Simulation summary

compound; system; theory; remark; result
W (110), bare; "reaction Hf(NMe2)4 → C8H23HfN4* + H* (by C-H scission; Hf(NMe2)4 = tetrakis(dimethylamido)hafnium) at a full inhibitor layer of butyltrihydroxysilane (bound by Si(nBu)(OH)3 → SiC4H11O3* + ½ H2; 5.4 per nm²), surface cell area 1.48 nm², p = 10 Pa"; transition-state theory on r²SCAN+rVV10; "not checked against measurements; from a constrained structure, not a true saddle; includes a rearrangement of the surface; other bonds change too; the final products' energy is unknown; the inhibitors move aside, over an unknown barrier; with estimated vibrations"; "base-10 logarithm of the per-site net rate in s⁻¹ at 150 °C, assuming no competing reactions -97.5; base-10 logarithm of the per-site net rate in s⁻¹ at 250 °C, assuming no competing reactions -80.1; base-10 logarithm of the per-site net rate in s⁻¹ at 350 °C, assuming no competing reactions -68.3"
a-HfO2 slab with 6.7 surface OH per nm²; "reaction O-[C4H12NSi]* + MoO2Cl2 → O-MoOCl2(O[C4H12NSi])* at a full inhibitor layer of bis(dimethylamino)dimethylsilane (bound by SiMe2(NMe2)2 + H* → SiC4H12N* + C2H7N; 1.7 per nm²), slab cell with a surface area of 1.19 nm²"; r²SCAN+rVV10; "an unconfirmed saddle; one patch of a glass that a learned potential made"; "shorter reacting Si–O bond distance at the saddle point 1.83 Å; reacting Si-O distance at the transition state (longer of two) 2.06 Å; d(Mo–O) of the reacting pair at the TS 1.95 Å"
a-Al2O3 (F coverage: 7.2 nm⁻²); "tetrakis(dimethylamido)hafnium adsorbed on a full inhibitor layer of aniline (bound by aniline → aniline*; 0.9 per nm²), slab cell with a surface area of 1.11 nm²"; r²SCAN+rVV10; "one patch of a glass that a learned potential made; the slab has a lower form"; "shortest distance from the molecule's Hf to the surface's F 2.29 Å; shortest distance from the molecule's N to the surface's Al 2.04 Å; Hf height of the precursor above the pristine layer's top heavy atom 0.8 Å; net charge of the adsorbed molecule by Bader charge analysis 0.03 e"
a-SiO2 slab with 4.1 surface OH per nm²; "reaction O-H* + MoO2Cl2 → O-MoO2Cl* + HCl at a full inhibitor layer of (dimethylamino)dimethyl(3,3,3-trifluoropropyl)silane (bound by SiMe2(C2H4CF3)(NMe2) + H* → SiC5H10F3* + C2H7N; 2.1 per nm²), less one molecule per cell,, slab cell with a surface area of 1.45 nm²"; r²SCAN+rVV10; "one patch of a glass that a learned potential made; the slab has a lower form"; "d(H–Cl) of the reacting pair at the TS 1.53 Å; d(Mo–O) of the reacting pair at the TS 1.94 Å; shortest of the 3 reacting O–H distances at the transition state 0.99 Å; largest of 3 reacting O–H interatomic distances at the saddle point 1.63 Å; d(Mo–Cl) of the reacting pair at the TS 2.82 Å"
Ru (0001), bare; reaction Ru(acac)3 → Ru(acac)2* + acac* (Ru(acac)3 = tris(acetylacetonato)ruthenium), slab cell with a surface area of 1.57 nm²; RPBE//r²SCAN+rVV10; "r2SCAN+rVV10 missed its lab check on barriers; a higher saddle may lie on the way; crowded by its periodic images; the adsorbed molecule has a nearly broken bond"; Ea from the adsorbed state 1.10 eV
Cu (111), bare; "tris(dimethylamino)silane adsorbed on a full inhibitor layer of butanethiol (bound by BuSH → C4H9S* + ½ H2; 6.1 per nm²), less one molecule per cell,, slab cell with a surface area of 1.48 nm²"; r²SCAN+rVV10; not checked against measurements; molecular adsorption energy (negative if bound) -0.50 eV
clean (100)-oriented TiN surface; "reaction [C5H8N]* + Ru(tmm)(CO)3 → [C5H8N]Ru(tmm)(CO)2* + CO (Ru(tmm)(CO)3 = tricarbonyl(trimethylenemethane)ruthenium) at a full inhibitor layer of pentanenitrile (bound by BuCN → C5H8N* + ½ H2; 2.8 per nm²), less one molecule per cell,, slab cell with a surface area of 1.78 nm²"; rev-vdW-DF2//r²SCAN+rVV10; "not checked against measurements; a higher saddle may lie on the way; an unconfirmed saddle"; "transition-state level, with the zero of energy at the separated reactants 1.14 eV; Ea from the adsorbed state 2.06 eV"
Mo (110), bare; "reaction [C8H18O3P]* + MoO2Cl2 → Cl* + [C8H18O3P]MoO2Cl* at a full inhibitor layer of octylphosphonic acid (bound by OctPO3H2 → PC8H18O3* + ½ H2; 5.9 per nm²), surface cell area 1.54 nm², p = 10 Pa"; transition-state theory on r²SCAN+rVV10; "not checked against measurements; a structure isn't fully relaxed; from a constrained structure, not a true saddle; its electronic state is in doubt; with estimated vibrations"; "log10(A / s⁻¹) for the reaction from the adsorbed state at 400 °C 11.5; log10 of the surface reaction rate constant relative to the adsorbed state, k in s⁻¹, T = 400 °C -22.7"
Ge(100)-(2×1), with one H on each dimer atom; reaction Ge-H* + MoCl5 → Ge-Cl* + MoHCl4, 1.28 nm² cell, gas at 10 Pa; transition-state theory on r²SCAN+rVV10; "this method missed its lab check on sticking probabilities; a lower path may exist; an electron probably moves on adsorption; with estimated vibrations"; "log10(A / s⁻¹) for the reaction from the adsorbed state at 250 °C 12.2; log10 of the surface reaction rate constant relative to the adsorbed state, k in s⁻¹, T = 250 °C 5.8"
β-Si3N4(0001) with 6.0 Si-H and 6.0 NH per nm²; reaction Si-H* + Ru(tmm)(CO)3 → Si-Ru(CO)3(tmm·H)* (Ru(tmm)(CO)3 = tricarbonyl(trimethylenemethane)ruthenium), 1.50 nm² cell; r²SCAN+rVV10; not checked against measurements; reaction energy to the adsorbed products, relative to the separated reactants 0.25 eV
2×1-reconstructed Si(100) with both atoms of each dimer terminated by one H apiece; reaction Si-H* + Mo(NtBu)2(NMe2)2 → Si-(Mo(NtBu)2(NMe2)2·H)* (Mo(NtBu)2(NMe2)2 = bis(tert-butylimido)bis(dimethylamido)molybdenum), slab cell with a surface area of 2.36 nm²; HSE06-D3(BJ)//r²SCAN+rVV10; r2SCAN+rVV10 missed its lab check on barriers; "Ea from the adsorbed state 1.07 eV; transition-state level, with the zero of energy at the separated reactants 0.23 eV"